Li2MnWO6 [R3]; r²SCAN+U; ρ_calc: 6.13 g/cc; decomposition energy (negative if stable): 46 meV per atom
K2Na(IO3)3 [P3c1]; r2SCAN meta-GGA; ρ_calc: 3.99 g/cc; decomposition energy (negative if stable): 17 meV per atom; cohesive energy Ec: 3.11 eV/atom
Li3Be2I7 [C2/m]; r²SCAN+rVV10; ρ_calc: 4.10 g/cc; cohesive energy Ec: 2.86 eV/atom
LiCaCd [Imm2]; r2SCAN meta-GGA; ρ_calc: 3.42 g/cc; cohesive energy Ec: 1.81 eV/atom; DOS at the Fermi level: 0.641 per eV per atom
PSeBr [P21/c]; r²SCAN+D4; ρ_calc: 3.69 g/cc; decomposition energy (negative if stable): 20 meV per atom
PuCl3 [P63/m]; r2SCAN meta-GGA; ρ_calc: 5.71 g/cc; decomposition energy (negative if stable): -154 meV per atom; cohesive energy Ec: 4.24 eV/atom; vs measured: density = 5.7 g/cm³ (298 K, X-ray)
Mg2CoH5 (dimagnesium cobalt pentahydride) [I4mm]; r2SCAN meta-GGA; ρ_calc: 2.92 g/cc; decomposition energy (negative if stable): 12 meV per atom; cohesive energy Ec: 2.77 eV/atom; vs measured: Mg2CoH5 (P4/nmm): density = 2.82 g/cm³
CaY4Si3 [P-31m]; r2SCAN meta-GGA; ρ_calc: 3.96 g/cc; cohesive energy Ec: 4.80 eV/atom; DOS at the Fermi level: 0.291 per eV per atom
InSb3Te2 [P-3m1]; r²SCAN+rVV10; ρ_calc: 6.79 g/cc; decomposition energy (negative if stable): 87 meV per atom; cohesive energy Ec: 2.78 eV/atom; DOS at the Fermi level: 0.29 per eV per atom
RbPt4Si4 [I4/m]; r²SCAN+rVV10; ρ_calc: 9.92 g/cc; cohesive energy Ec: 5.65 eV/atom; DOS at the Fermi level: 0.116 per eV per atom
NaSrNi2N2 [Pmmm]; r²SCAN+rVV10; ρ_calc: 4.50 g/cc; cohesive energy Ec: 4.11 eV/atom; DOS at the Fermi level: 0.344 per eV per atom
Sn3P4O12F6 [P-1]; r²SCAN+rVV10; ρ_calc: 3.47 g/cc; decomposition energy (negative if stable): 112 meV per atom; cohesive energy Ec: 4.89 eV/atom
ScAlB4 [Pbam]; r2SCAN meta-GGA; ρ_calc: 3.42 g/cc; decomposition energy (negative if stable): 0 meV per atom; cohesive energy Ec: 5.93 eV/atom; DOS at the Fermi level: 0.16 per eV per atom
RbKP3 [Fmmm]; r²SCAN+rVV10; ρ_calc: 2.43 g/cc; decomposition energy (negative if stable): 0 meV per atom; cohesive energy Ec: 3.04 eV/atom
ZrTi3H4 [Cmmm]; r2SCAN meta-GGA; ρ_calc: 4.62 g/cc; cohesive energy Ec: 4.05 eV/atom; DOS at the Fermi level: 0.399 per eV per atom
SbS2 [P-3m1]; GGA-PBEsol; ρ_calc: 4.46 g/cc; DOS at the Fermi level: 0.54 per eV per atom